Simulation summary

## paraelectric BaAl₂O₄, Al-site Zr, substitution level 1/12
DFT (LDA) results
net μ_spin per cell: 0.926 Bohr magnetons
highest spin moment of any atom: 0.289 Bohr magnetons

## Ra₂IrNiO₆ (Fm3̄m, no. 225), Ni-site Cu, substitution level 1/4
mBEEF results
remark: doubtful: the moment doesn't fit the electron count, so bands are partly filled on this k-mesh
net μ_spin per cell: 18.84 Bohr magnetons
highest spin moment of any atom: 1.713 Bohr magnetons

## Sr₂Zn₂P₃ (P1̄, no. 2), P-site Pb (4-fold site), substitution level 1/12
mBEEF results
remark: doubtful
net μ_spin per cell: 0.222 Bohr magnetons
highest spin moment of any atom: 0.039 Bohr magnetons

## LiInS2 (Pna21), neutral Li-on-In antisite, 32-atom cell
r2SCAN+rVV10 results
net μ_spin per cell: 2 Bohr magnetons
highest spin moment of any atom: 0.391 Bohr magnetons

## Al₆C₃N₂ (R3̄m, no. 166), C-site P (4-fold site), substitution level 1/12
DFT-r2SCAN results
remark: doubtful
net μ_spin per cell: 0.125 Bohr magnetons
highest spin moment of any atom: 0.002 Bohr magnetons

## BaSr₂CrF₈ (P1̄, no. 2), neutral Cu interstitial defect, 36-atom supercell
PBEsol+U results
net μ_spin per cell: 11 Bohr magnetons
highest spin moment of any atom: 3.817 Bohr magnetons

## In₄TeS₃ (Pm, no. 6), In-site Ge (site 3 of 4), Ge doping level: 6.25%
r2SCAN+D3(BJ)-ATM results
net μ_spin per cell: 1 Bohr magnetons
highest spin moment of any atom: 0.166 Bohr magnetons

## ScAlO₃ perovskite (Pnma, no. 62), O-site C (site 1 of 2), C doping level: 8.33%
DFT-PBEsol results
net μ_spin per cell: 2 Bohr magnetons